Calculated properties

According to r2SCAN meta-GGA, WPdAu in P4/nmm has a width of the hyperbolic region of 0.00 eV and an average interband contribution to Im(ε) in the 800–2500 nm range of 45.

At the r2SCAN meta-GGA level, SrCa in P4/nmm shows a width of the hyperbolic region of 0.00 eV and an average interband contribution to Im(ε) in the 800–2500 nm range of 23.

At the r2SCAN meta-GGA level, MgCo$_3$Al$_2$ in P4/mmm shows a width of the hyperbolic region of 0.00 eV and an average interband contribution to Im(ε) in the 800–2500 nm range of 24.

At the r2SCAN meta-GGA level, Ba5Mg4Zn in P4/mmm shows a width of the hyperbolic region of 0.00 eV and an average interband contribution to Im(ε) in the 800–2500 nm range of 22.

According to r2SCAN meta-GGA, Y$_4$HfN$_5$ in I4 has a width of the hyperbolic region of 0.00 eV and an average interband contribution to Im(ε) in the 800–2500 nm range of 3.0.

At the r2SCAN meta-GGA level, Zr3TiCu2 in P4/mmm shows a width of the hyperbolic region of 0.00 eV and an average interband contribution to Im(ε) in the 800–2500 nm range of 46.

At the r2SCAN meta-GGA level, ScMg$_2$Al in Pmmm shows a width of the hyperbolic region of 0.00 eV and an average interband contribution to Im(ε) in the 800–2500 nm range of 28.

According to r2SCAN meta-GGA, Sc6Pd5Sb in Cmmm has a width of the hyperbolic region of 0.00 eV and an average interband contribution to Im(ε) in the 800–2500 nm range of 31.

According to r2SCAN meta-GGA, LaNi3Al2 in P6/mmm has a width of the hyperbolic region of 0.00 eV and an average interband contribution to Im(ε) in the 800–2500 nm range of 31.

At the r²SCAN+rVV10 level, Sr$_2$Pd$_3$Bi$_4$ in I4/mmm shows a width of the hyperbolic region of 0.00 eV and an average interband contribution to Im(ε) in the 800–2500 nm range of 35.

According to r2SCAN meta-GGA, LaPdPtAl in P-6m2 has a width of the hyperbolic region of 0.00 eV and an average interband contribution to Im(ε) in the 800–2500 nm range of 36.

According to r2SCAN meta-GGA, Ca2Pd4CuSb3 in P-4m2 has a width of the hyperbolic region of 0.00 eV and an average interband contribution to Im(ε) in the 800–2500 nm range of 28.